Calculated properties

1. H interstitial near the o-HfO2(100)/a-Al2O3 interface, 3.5 Å deep in the amorphous Al2O3 measured from interface #1, number of bonds: 1 to O for charge +1 e, 2 to Al for charge -1 e: TASK (remark: one site in one model; shallow levels aren't counted; its depth differs with its charge) lowest-formation-energy charge state at the VBM of orthorhombic HfO2 1 e, lowest-energy charge state with the Fermi level at the conduction-band minimum of orthorhombic HfO2 -1 e